Simulation summary

## amorphous SiO₂ bearing 4.1 OH per nm², with adsorbed BCl₃, molecular adsorption, coverage 0.69 nm⁻²
RPA@PBEsol//r2SCAN+rVV10 results
remark: not checked against measurements; one small patch, and a learned potential made the glass; the surface is metastable, as it has a lower form
adsorbate binding energy E_b (more negative = stronger binding): -0.63 eV

## Cl on O's site in amorphous In-Ga-Zn oxide (In:Ga:Zn = 1:1:4), at an O site originally bonded to Ga at 1.84 Å, Zn at 1.99 Å, In at 2.18 Å, Zn at 2.25 Å
r²SCAN results
remark: a learned potential made the glass; not checked against measurements; one site in one model; in a larger cell the conduction band may take its electrons
(+1/-1) CTL below the CBM: -0.60 eV

## amorphous Ga-Zn oxide (Ga:Zn = 2:1), O atom (bonded to 1 Ga and 2 Zn at 1.82 to 1.99 Å) (the higher in coupling of 2 such), defect-free, quenched sample 1
r2SCAN with semicore states results
remark: such values missed their lab check; a learned potential made the glass
NQCC C_Q for ¹⁷O: 4.27 MHz

## freestanding InSe monolayer with one Se atom replaced by O₂
HSE results
remark: such sites, shapes and spins missed their lab check
spin magnetic moment per supercell, charge state +2: 0.0 μ_B
spin magnetic moment per supercell, charge state +1: 1 μ_B
spin magnetic moment per supercell, charge state 0: 0.0 μ_B
spin magnetic moment per supercell, charge state -1: 1 μ_B
spin magnetic moment per supercell, charge state -2: 0.0 μ_B